r²SCAN+U predicts that Na₂CoPdO₄ (sodium cobalt palladium oxide) (space group P2/m, no. 10) has an electron effective mass of 0.88 electron masses.

r²SCAN+rVV10 predicts that Sr₂AgAs (strontium silver arsenide) (space group Fm3̄m, no. 225) has an electron effective mass of 0.16 electron masses.

DFT (r2SCAN) predicts that KHoP₄O₁₂ (space group C2/c, no. 15) has an electron effective mass of 0.52 electron masses.

DFT (r2SCAN) gives BaAu2O2 (space group I41/amd) an electron effective mass of 0.37 electron masses.

r²SCAN+rVV10 gives C₁₃H₁₈N₂O₅ (space group P2₁, no. 4) an electron effective mass of 11.00 electron masses.

r²SCAN+rVV10 gives NaPb₂AcS₄ (sodium lead actinium sulfide) (space group I4/mmm, no. 139) an electron effective mass of 0.20 electron masses.

DFT (r2SCAN) predicts that TlNi2S3 (space group P-3m1) has an electron effective mass of 0.53 electron masses.

r²SCAN+rVV10 predicts that C₁₂H₁₁FeNO₅S (space group P1̄, no. 2) has an electron effective mass of 11.00 electron masses.

r²SCAN+U predicts that Li₃NiAl₂O₆ (lithium nickel aluminum oxide) (space group P1̄, no. 2) has an electron effective mass of 6.90 electron masses.

r²SCAN+rVV10 predicts that Rb₂VTe₂S (space group P1̄, no. 2) has an electron effective mass of 2.90 electron masses.

r²SCAN+rVV10 gives C7H12ClCuN5O6 (space group P-1) an electron effective mass of 41.00 electron masses.

DFT (r2SCAN) gives Y₂SiO₄Se (space group Pbcm, no. 57) an electron effective mass of 1.70 electron masses.

r²SCAN+rVV10 predicts that LaCrTe₃ (lanthanum chromium telluride) (space group Pnma, no. 62) has an electron effective mass of 1.80 electron masses.

DFT (r2SCAN) gives LiAgNpO5 (space group C2/c) an electron effective mass of 3.70 electron masses.

DFT (r2SCAN) gives RbNd(CO₃)₂ (space group C2/c, no. 15) an electron effective mass of 1.20 electron masses.

DFT (r2SCAN) predicts that Pb₄ScTa₃O₁₃ (lead scandium tantalum oxide) (space group R3m, no. 160) has an electron effective mass of 0.40 electron masses.

r²SCAN+rVV10 predicts that CsRb2YCl6 (space group P21/c) has an electron effective mass of 3.60 electron masses.

DFT (r2SCAN) predicts that dolerophanite (Cu₂O(SO₄)) has an electron effective mass of 13.00 electron masses.

r²SCAN+rVV10 predicts that C24H12Br2F8N6O2 (space group P-1) has an electron effective mass of 34.00 electron masses.

r²SCAN+U predicts that SrMn(CO3)2 (space group R-3) has an electron effective mass of 1.40 electron masses.

r²SCAN+U+rVV10 gives NaMnIn₂Cl₅ (sodium manganese indium chloride) (space group Cmc2₁, no. 36) an electron effective mass of 0.69 electron masses.

r²SCAN+rVV10 gives Rb2Pu2HfSe6 (space group C2/m) an electron effective mass of 12.00 electron masses.

r²SCAN+rVV10 predicts that KAgHgBr₆ (potassium silver mercury bromide) (space group P1, no. 1) has an electron effective mass of 1.70 electron masses.

DFT (r2SCAN) predicts that Sr₅ZrTi₄O₁₅ (strontium zirconium titanium oxide) (space group P4/mmm, no. 123) has an electron effective mass of 0.70 electron masses.

r²SCAN+rVV10 gives BaCaTe2 (space group P63/mmc) an electron effective mass of 0.49 electron masses.

DFT (r2SCAN) predicts that ilmenite NaSbO₃ has an electron effective mass of 0.42 electron masses.

r²SCAN+U gives NiSn(BO3)2 (space group R-3) an electron effective mass of 0.64 electron masses.

r²SCAN+rVV10 predicts that Al2AmBr8 (space group P2/c) has an electron effective mass of 0.43 electron masses.

r²SCAN+rVV10 gives Pb(SCN)₂ (space group C2/c, no. 15) an electron effective mass of 0.96 electron masses.

DFT (r2SCAN) predicts that Ba₂Sc₂(B₂O₅)(BO₃)₂ (space group C2/c, no. 15) has an electron effective mass of 2.10 electron masses.

r²SCAN+rVV10 predicts that alpha-BeI2 (space group Ibam) has an electron effective mass of 0.89 electron masses.

r²SCAN+rVV10 predicts that C₁₆H₁₃ClINO (space group P1̄, no. 2) has an electron effective mass of 5.40 electron masses.